Simulation summary

formula, space group, system, theory, remark, result
NbMoWAl, P4/mmm, 1/1 superlattice, LDA, -, D(E) averaged from about 0.4 eV below to about 0.4 eV above EF 0.867 states/eV per atom
Nb2Fe, I4/mcm, -, r²SCAN, -, D(E) averaged from about 0.4 eV below to about 0.4 eV above EF 1.095 states/eV per atom
Cu3In, Pmmn, -, GGA-PBEsol, -, D(E) averaged from about 0.4 eV below to about 0.4 eV above EF 0.316 states/eV per atom
CuPtAl3, P2/m, 1/1 superlattice, GGA-PBEsol, -, bulk modulus K 139 GPa
Y2AgMg, Fm-3m, -, r²SCAN, -, D_calc 5.017 g/cc; mean nearest-neighbour (NN) spacing 3.218 Å; a-axis lattice constant 7.431 Å; average bond length from Ag to its 8 closest atoms 3.218 Å
GdNiGe, P6_3/mmc, -, PET-OMat-S (machine-learned potential), doubtful: it relaxed to a cell whose proportions differ from the given one's by over 8%, ΔHf -0.74 eV atom⁻¹
VPdIr2Pt2, C2/m, 1/1 superlattice, GGA-PBEsol, -, V/N 14.2 A^3/atom
MgFePt2, Pmmm, -, LDA, -, V/N 14.0 A^3/atom
Fe6AlGa, P4/mmm, 1 + 1 superlattice, r²SCAN, -, net magnetic moment μ 1.76 μ_B/atom
UCo2Pt2Sn, P-4m2, 2 + 2 superlattice, PBEsol+SOC, doubtful, net magnetic moment μ 0.08 μ_B/atom
Sr2LiAgIn4Sn2, Amm2, 1/1 superlattice, r²SCAN, -, average bond length from Li to its 5 closest atoms 2.770 Å
MgHf2In, P4/mmm, -, HSE, -, V/N 21.4 A^3/atom